First-principles data

r2SCAN+rVV10 run on amorphous 36.5In₂O₃·22.2Ga₂O₃·31.7ZnO·9.5ZrO₂ (remark: a learned potential made the glass) finished: optical relative permittivity ε_opt = 4.18, εs = 15.7
r2SCAN+rVV10 run on amorphous 64.4HfO₂·13La₂O₃·12.4SrO·10.2SiO₂ (remark: a learned potential made the glass) finished: optical relative permittivity ε_opt = 3.98, εs = 19.6
r2SCAN+rVV10 run on amorphous Ge₃₁Se₅₇S₁₂ (remark: a learned potential made the glass) finished: optical relative permittivity ε_opt = 5.92, εs = 7.99
r2SCAN+rVV10 run on amorphous B35Si33Al32 oxynitride with 38% N (remark: a learned potential made the glass) finished: optical relative permittivity ε_opt = 2.90, εs = 6.05
r2SCAN+rVV10 run on amorphous Ge₂₀P₁₀Te₁₈Se₅₂ (remark: a learned potential made the glass) finished: optical relative permittivity ε_opt = 8.24, εs = 11.2
r2SCAN+rVV10 run on amorphous 45.7B₂O₃·42.5SiO₂·11.8Al₂O₃ (remark: a learned potential made the glass) finished: optical relative permittivity ε_opt = 2.21, εs = 4.08
r2SCAN+rVV10 run on amorphous Si50Ca29B21 oxynitride with 13% N (remark: a learned potential made the glass) finished: optical relative permittivity ε_opt = 2.65, εs = 7.45
r2SCAN+rVV10 run on amorphous Al49La34Ba17 oxide (remark: a learned potential made the glass) finished: optical relative permittivity ε_opt = 3.38, εs = 15.5
r2SCAN+rVV10 run on amorphous 55.8HfO₂·16.3Al₂O₃·27.9SiO₂ (remark: a learned potential made the glass) finished: optical relative permittivity ε_opt = 3.42, εs = 11.7
r2SCAN+rVV10 run on amorphous 76ZrO₂·12HfO₂·12TiO₂ (remark: a learned potential made the glass) finished: optical relative permittivity ε_opt = 4.92, εs = 24.9
r2SCAN+rVV10 run on amorphous Hf₀.₇₄Si₀.₂₆O₀.₉₃₈N₀.₇₀₈ (remark: a learned potential made the glass) finished: optical relative permittivity ε_opt = 5.05, εs = 18.6
r2SCAN+rVV10 run on amorphous 56.5Ta₂O₅·17.6Al₂O₃·11.1Nb₂O₅·14.8SiO₂ (remark: a learned potential made the glass) finished: optical relative permittivity ε_opt = 3.96, εs = 15.5
r2SCAN+rVV10 run on amorphous As42Ge13Se45 (remark: a learned potential made the glass) finished: optical relative permittivity ε_opt = 8.17, εs = 11.8
r2SCAN+rVV10 run on amorphous 35.1Ga₂O₃·37.8GeO₂·27WO₃ (remark: a learned potential made the glass; the cells have voids) finished: optical relative permittivity ε_opt = 3.16, εs = 9.61
r2SCAN+rVV10 run on amorphous As₂₆Te₂₈Se₄₆ (remark: a learned potential made the glass) finished: optical relative permittivity ε_opt = 11.5, εs = 22.3
r2SCAN+rVV10 run on amorphous Hf₀.₈₃Lu₀.₁₂Al₀.₀₅O₀.₇₆₆N₀.₇₆₆ (remark: a learned potential made the glass) finished: optical relative permittivity ε_opt = 5.77, εs = 25.7